Compound & Symmetry & System & Theory & Remark & Result \\
\hline
SrYBS4 & P21/m, No. 11 & neutral S vacancy (site 2 of 3), 28-atom cell, from the pure elements & r2SCAN & - & formation enthalpy 4.0 eV \\
double perovskite Ba2MgMoO6 & - & Zn dopant on a Mg site, 1 in 4 & r2SCAN & - & a-axis lattice constant 8.101 Å; avg. dopant–NN distance (6 neighbors) 2.126 Å; per-atom volume change ΔV/V_0 0.207 % \\
NbWSSe3 & Pmn21, No. 31 & 2D slab, 3 layers & optB88-vdW & doubtful & work function φ 5.8 eV \\
(010) InAl2P2Sb surface & Imm2, No. 44 & 12.4 Å film & mTASK & - & electron affinity 3.6 eV \\
Sc-Ni-Ga compound ScNi3Ga2 & P63/mmc, No. 194 & - & PBEsol & - & compression modulus 150 GPa \\
VHfTaC3 (vanadium hafnium tantalum carbide) & I4mm, No. 107 & (110) facet, 4.4 Å film & HSE03 & - & work function φ 3.3 eV \\
Ta-Ir compound TaIr5 & Cmmm, No. 65 & (010) facet, 17.4 Å film & vdW-DF2 & - & work function φ 5.4 eV \\
Mg2Cd2HgSeTe4 & C2, No. 5 & - & LDA & doubtful: it includes the strain energy of another functional's geometry & formation energy -0.5 eV atom⁻¹ \\
Au-Ga-Sn compound Au3GaSn & P21/m, No. 11 & - & GAM & doubtful: it includes the strain energy of another functional's geometry & formation energy 0.0 eV atom⁻¹ \\
Ca-Y-Ir compound CaYIr4 & F-43m, No. 216 & Sr dopant on an Y site, 1 in 4 & r2SCAN & - & a-axis lattice constant 7.555 Å; avg. dopant–NN distance (16 neighbors) 3.207 Å; per-atom volume change ΔV/V_0 0.945 % \\
Zr2O (zirconium oxide) & P-31m, No. 162 & neutral O vacancy (site 1 of 2), 27-atom cell, Zr-rich & HSE06 & doubtful: it includes the strain energy of another functional's geometry & formation enthalpy 0.0 eV \\
ordered CaMg1.5Zn0.5 & R-3m, No. 166 & neutral O interstitial defect, 24-atom cell, from the pure elements & r2SCAN & doubtful & formation enthalpy -4.9 eV \\
Zr5FeSb3 & P63/mcm & Ni substituting for Fe, 1 in 4 & HSE06 & - & average DOS within approximately ±0.4 eV of the Fermi level 0.499 states/eV per atom; spin polarization ratio near the Fermi energy 3.85 %; total spin magnetic moment of the cell 6.085 μB; maximum spin magnetic moment on a single atom 2.875 μB \\
BaGaTaO5 & C2/c & (110) surface, 10.7 Å film & HSE06 & - & mean nearest-neighbor separation 1.941 Å; slab thickness between the outermost nuclei 8.905 Å; minimum atomic pair distance r_min 1.811 Å \\
Na2ThF6 (sodium thorium fluoride) & P-31m, No. 162 & (11-20) facet, 8.4 Å film & HSE06 & - & γ_surf 0.6 J/m2 \\
Cs2HfCl4Br2 & C2/m & - & HSE06 & - & theoretical smallest valence-to-conduction band gap at the same k-point 5.091 eV \\
Hf-Ta-Mn compound HfTa5Mn6 & Cmmm, No. 65 & (010) facet, 12.9 Å film & PBEsol & - & work function φ 4.8 eV \\
CaMgCu2P2 (calcium magnesium copper phosphide) & P-3m1, No. 164 & - & r2SCAN+rVV10 & - & average DOS within approximately ±0.4 eV of the Fermi level 0.079 states/eV per atom \\
Pb3SnSe4 & P4/mmm & (110) surface, 15.1 Å film & LDA & - & ionization energy 4.5 eV \\
Rb2NaRhBr6 (rubidium sodium rhodium bromide) & - & (10-10) surface slab, about 13 Å thick (on the ordered crystal's own axes), with Tl for the outermost Rb & PBEsol & - & electron affinity 4.4 eV \\
TlCdSbCl6 & P312, No. 149 & neutral Cl vacancy, 27-atom cell, from the pure elements & HSE06 & doubtful: it includes the strain energy of another functional's geometry & formation enthalpy 2.4 eV \\
CoIrGeSi3 & Cm & - & r2SCAN & - & a-axis lattice constant 6.575 Å; lattice parameter b 3.793 Å; lattice parameter c 7.259 Å; D_calc 7.853 g/cm^3; mean nearest-neighbor separation 2.319 Å; avg. distance from Co to its 8 NNs 2.317 Å \\
TiCu3O4 & Cm & (010) surface, 7.3 Å film & HSE06 & - & work function φ 5.9 eV \\
InAl3B4As8 & Cm & - & HSE06 & - & average DOS within approximately ±0.4 eV of the Fermi level 0.033 states/eV per atom \\
Zr-Ir-Ni compound Zr2Ir3Ni3 & Pmmm, No. 47 & - & HISS & - & average DOS within approximately ±0.4 eV of the Fermi level 0.498 states/eV per atom \\
Ba-Ag-Al compound BaAg2Al & P63/mmc, No. 194 & Au dopant on an Ag site, 1 in 16 & r2SCAN & - & a-axis lattice constant 4.623 Å; lattice parameter c 11.59 Å; avg. dopant–NN distance (6 neighbors) 2.769 Å; per-atom volume change ΔV/V_0 -0.293 % \\
SrTiN2 (strontium titanium nitride) & P4/nmm, No. 129 & (100) facet, 17.3 Å film & HSE06 & - & ionization energy 4.0 eV \\
Zr3CoSi3 (zirconium cobalt silicide) & C2/m, No. 12 & Mo dopant on a Zr site (7-fold site), 1 in 18 & PBEsol & - & average DOS within approximately ±0.4 eV of the Fermi level 0.555 states/eV per atom \\
Cu3Au-type NbIr3 & - & Ta dopant on an Ir site, 1 in 24 & BEEF-vdW & doubtful: it includes the strain energy of another functional's geometry & energy of substitution 0.5 eV \\
RhSbS & P213 & (001) surface, 9.0 Å film & sX-LDA & - & theoretical E_g 0.4 eV \\
Cs2Tl3Cl5 (cesium thallium chloride) & C2/m, No. 12 & (010) facet, 9.1 Å film & r2SCAN & - & ionization energy 5.2 eV \\
infinite-layer CaCuO2 & - & Ta dopant on a Ca site, 1 in 8 & PET-OMAD-S (machine-learned potential) & - & energy of substitution -0.5 eV \\